Calculated properties

## intermetallic Sc6Cu2Ga [Immm, no. 71]
r2SCAN meta-GGA results
remark: the magnetic order is undecided
net spin moment: 0.04 μ_B/atom